Calculated properties

SnSSe (Pm, #6), two-dimensional (2D) nanosheet, 2 layers
functional: r²SCAN+D3(BJ)
hole mass (harmonic mean over directions): 0.357 m_e

Ga<sub>6</sub>AlInO<sub>12</sub> (P1, #1)
functional: PBE
hole mass (harmonic mean over directions): 3.648 m_e

gallium(II) selenide (P-6m2, #187), two-dimensional (2D) nanosheet, 1 layer
functional: PBE+D3(BJ)
hole mass (harmonic mean over directions): 2.986 m_e

MgCd<sub>2</sub>PAs (P3m1, #156)
functional: revPBE
remark: doubtful: the gap is so narrow that the bands may be inverted
hole mass (harmonic mean over directions): 0.450 m_e

Sc4AlInN6 (Pm)
functional: PBE
remark: doubtful
hole mass (harmonic mean over directions): 0.649 m_e

ordered In<sub>0.5</sub>Ga<sub>0.5</sub>Se (R3m, #160)
functional: LDA
remark: doubtful: the gap is so narrow that the bands may be inverted
hole mass (harmonic mean over directions): 0.094 m_e

ordered Sn<sub>0.25</sub>Ge<sub>0.125</sub>Si<sub>0.625</sub> (Pm, #6)
functional: r²SCAN
hole mass (harmonic mean over directions): 0.149 m_e
energy of mixing from Sn3Si5 and Ge3Si5 in the Pm structure: 8.608 meV/atom

YGa2AlN4 (P2/m)
functional: LAK
remark: doubtful
hole mass (harmonic mean over directions): 0.498 m_e

Ba2ZrPbO6 (Fm-3m)
functional: PBEsol
remark: doubtful
hole mass (harmonic mean over directions): 1.198 m_e

YGaScInN4 (Pmm2)
functional: PW91
remark: doubtful
hole mass (harmonic mean over directions): 0.572 m_e

Na<sub>2</sub>TaNbS<sub>6</sub> (R3, #146)
functional: LAK
hole mass (harmonic mean over directions): 1.036 m_e

SnPtS<sub>2</sub>Se<sub>2</sub> (Pm, #6), two-dimensional (2D) nanosheet, 2 layers
functional: PBE+D3(BJ)
hole mass (harmonic mean over directions): 0.460 m_e

Ge2BiSb3Te8 (Pm), sheet, 1 layer
functional: LDA
remark: doubtful: the gap is so narrow that the bands may be inverted
hole mass (harmonic mean over directions): 0.342 m_e

Zn3SiGe2N6 (C2/m)
functional: LDA
remark: doubtful
hole mass (harmonic mean over directions): 0.638 m_e

Cs2Ga2TeS3 (P1)
functional: PBE
hole mass (harmonic mean over directions): 1.576 m_e
energy of mixing from CsGaS2 and CsGaTe2 in the C2/c structure: 6.451 meV/atom

ordered Ga<sub>0.6</sub>Al<sub>0.4</sub>P (Cm, #8)
functional: TPSS
hole mass (harmonic mean over directions): 0.278 m_e